r²SCAN+rVV10 run on ferroelectric o-phase (Pca21) Hf0.5Zr0.5O2 (001) layer between two grounded Ta-terminated TaN (111) contacts, 8 cation planes thick, ordered alloy, rock-salt TaN strained to fit the film, abrupt single-domain model, polarization counted from cubic fluorite, with 1/2 F added for each outermost cation at its top interface, polarized toward the top interface, at the interface that the polarization points toward (remark: not checked against measurements; an electrode reconstructed; the film reconstructed here) finished: Hf(film)–Ta(electrode) contacts per unit interface area = 13.9 per nm², shortest Hf(film)–Ta(electrode) distance = 2.96 Å, average Hf(film)–Ta(electrode) bond length = 3.49 Å, Zr(film)–Ta(electrode) contacts per unit interface area = 12.6 per nm², shortest Zr(film)–Ta(electrode) distance = 3.01 Å, average Zr(film)–Ta(electrode) bond length = 3.39 Å